alpha-quartz SiO2 (space group P3221), P on Si's site next to a vacancy of Si, net spin 0 μB at charge -1 and 1 μB at charge -2 | r2SCAN (remark: a lower electronic state was found; one charge is never the lowest (negative U); one vibration describes it poorly; from an extrapolated curve; such values missed their lab check) | Huang–Rhys factor S for relaxation in charge state -2 from the geometry of charge state -1 190
gallium mononitride, (F(N)–Ge(Ga)) defect complex, total spin moment of 0 μB in the +3 charge state and 1 μB in the +2 charge state | HISS (remark: one charge is never the lowest (negative U); the pair isn't bound at some charges; one vibration describes it poorly; such values missed their lab check) | Huang–Rhys factor S for relaxation in charge state +3 from the geometry of charge state +2 41 | effective phonon frequency ħΩ for charge state +3 in the +3/+2 configuration coordinate diagram 37 meV | effective phonon frequency ħΩ for charge state +2 in the +3/+2 configuration coordinate diagram 33 meV
baddeleyite-type hafnium(IV) oxide, (Ta(Hf)–H(i)) defect complex, net magnetization 1 μB (q = +1), 0 μB (q = 0), metastable geometry for q = +1 | r2SCAN (remark: one charge is never the lowest (negative U); one vibration describes it poorly; such values missed their lab check) | Huang–Rhys factor S for relaxation in charge state +1 from the geometry of charge state 0 21 | effective phonon frequency ħΩ for charge state +1 in the +1/0 configuration coordinate diagram 88 meV | effective phonon frequency ħΩ for charge state 0 in the +1/0 configuration coordinate diagram 65 meV